Crystal & Symmetry & Case & Theory & Remark & Result \\
\hline
orthorhombic GaAlPSb & Pmm2, #25 & on the lattice of GaAlAsSb & HSE06 & doubtful: the step to a band edge, which was taken from another method's bands, may not hold here & calculated bandgap 0.89 eV \\
MnS & R-3m & +3% biaxial strain in the (10-10) plane, other dimensions held & PBEsol & - & magnetization M 0.00 μB per atom \\
monoclinic In$_{2}$AuSb$_{3}$ & Cm, #8 & Cm order & RPBE & doubtful: it includes the strain energy of another functional's geometry & ΔE relative to the Imm2 configuration -4.129 meV per atom \\
hafnium triselenide & - & ultrathin sheet, on the lattice of HfTe3 & PBE & - & E$_{vac}$ − E$_{CBM}$ 4.51 eV \\
ReMoSe$_{3}$S & - & ultrathin sheet & PBE+SOC & - & near-Fermi-level density of states (DOS, window half-width ≈ 0.2 eV) 0.458 states/eV per atom \\
hexagonal TaMoS$_{4}$ & P$\bar{6}$m2, #187 & -1.2% biaxial strain in the (0001) plane & PBE+D3(BJ) & - & strain component in the direction normal to (0001) 0.317 % \\
CsHClF & Ima2 & - & PBEsol & - & mean atomic volume 24.0 A^3/atom \\
orthorhombic BaCoSO & Cmcm, #63 & -2% biaxial strain in the (100) plane & PBEsol+U & - & magnetization M 0.75 μB per atom \\
hexagonal cobalt(II) selenide & P6$_{3}$/mmc, #194 & -1.2% uniaxial strain along [0001] & PBEsol & - & lowest q = 0 optical phonon frequency ν$_{opt}$ (minus sign if imaginary) 84.82 1/cm \\
rhombohedral RhCo$_{3}$Si$_{4}$ & R3, #146 & +1.6% biaxial strain in the (0001) plane & GFN1-xTB (tight binding) & - & mean atomic volume 12.4 A^3/atom \\
orthorhombic CdN$_{2}$ & Pna2$_{1}$, #33 & - & HSE03 & - & calculated bandgap 1.58 eV \\
hexagonal TiMo$_{2}$C$_{3}$ & P$\bar{6}$m2, #187 & +3% biaxial strain in the (0001) plane & PBE & - & near-Fermi-level density of states (DOS, window half-width ≈ 0.4 eV) 0.461 states/eV per atom; strain energy 33.93 meV per atom; half-trace of the in-plane stress tensor (compression negative) 17.03 GPa \\
cubic AlB$_{3}$As$_{4}$ & P$\bar{4}$3m, #215 & - & HSE06 & - & calculated bandgap 1.51 eV \\
rhombohedral lithium bismuthate & R$\bar{3}$, #148 & - & r2SCAN & - & static dielectric constant ε$_{0}$ 13.3 \\
tetragonal Ga$_{4}$N$_{2}$PAs & I$\bar{4}$2m, #121 & +2% biaxial strain in the (110) plane & PBEsol & - & mean atomic volume 16.3 A^3/atom \\
trigonal CdZnO$_{2}$ & P3m1, #156 & +1.5% biaxial strain in the (0001) plane & WC & doubtful: it includes the strain energy of another functional's geometry & strain energy 10.55 meV per atom \\